| formula | space group | system | functional | depth of the HSE06 conduction band edge below the vacuum level at the most stable surface [eV] |
|---|---|---|---|---|
| LiScU2O4Cl8 | C2/m | (010) surface | HSE06, with the vacuum from r²SCAN+rVV10 | 5.31 |
| GaSn3I5BrCl3 | P-3 | (0001) surface | HSE06, with the vacuum from r²SCAN+rVV10 | 4.91 |
| wolframite-type NiMoO₄ (010) | - | - | HSE06, with the vacuum from r²SCAN+rVV10 | 4.06 |
| Na₂HfCl₆ (0001) | R3̄ | - | HSE06, with the vacuum from r²SCAN+rVV10 | 3.32 |